At the LAK on r²SCAN geometries level, a Zn atom (bonded to 4 O; 3.96 Å from the defect) at an O vacancy holding one H (charge +1; as H on metal; the missing O was bonded to 1 In and 2 Zn; nearest metals Zn at 1.8 Å, Zn at 1.9 Å, In at 2.4 Å, In at 3.4 Å and Zn at 3.5 Å) in amorphous In-Zn-O with In:Zn = 1:1 (remark: such values missed their lab check; a learned potential made the glass) shows a quadrupole coupling C_Q of ⁶⁷Zn of -24.8 MHz. At the DFT-r2SCAN level, a Zn atom (bonded to 4 O at 1.93 to 2.06 Å) in amorphous 1:1:2 indium-gallium-zinc oxide (defect-free quenched configuration #7) (remark: such values missed their lab check; a learned potential made the glass) shows a quadrupole coupling C_Q of ⁶⁷Zn of 15.7 MHz and a field-gradient asymmetry η of 0.38.